| Formula | Space group | Case | Theory | Remark | Result |
|---|---|---|---|---|---|
| FeAl | Pm-3m, No. 221 | substitutional Cr impurity at the Al site, 1 of 16 replaced | DFT (PBEsol) | doubtful | net spin moment of the cell 8.82 μB |
| Na2MgH4Se2O10 | P-1 | Pb substituting for Na, 1 in 4 | DFT (PBEsol) | - | net spin moment of the cell 1 μB; largest spin moment on one atom 0.355 μB |
| RbInP | C2/m, No. 12 | neutral In monovacancy, supercell size: 36 atoms | HSE06 hybrid DFT | doubtful: the moment doesn't fit the electron count, so bands are partly filled on this k-mesh | net spin moment of the cell 0.502 μB; largest spin moment on one atom 0.154 μB |
| beta-Cu3V2O8 | - | substitutional Ta impurity at the vanadium site, 1 of 4 replaced | r2SCAN+rVV10 | not the ground state | net spin moment of the cell 6 μB; largest spin moment on one atom 0.687 μB |